With GGA-PBEsol, we obtain for Lu2InSn3O6 in C2/m (ε_biax = -3% in the (010) plane) a minimum optical phonon frequency ω_min at the Γ point (imaginary modes negative) of 32.38 cm-1. Calculations on CoSnO2 in P63/mmc with LDA yield a density of states within about 0.2 eV of the Fermi energy of 0.243 states/eV per atom. Calculations on YPd2Cd in P63/mmc (pressure: 9 GPa) with MN12-SX yield a density of states within about 0.2 eV of the Fermi energy of 0.362 states/eV per atom. With r²SCAN, we obtain for HfIr2In in P4/mmm a resistivity ρ at 300 K of 8 uOhm cm.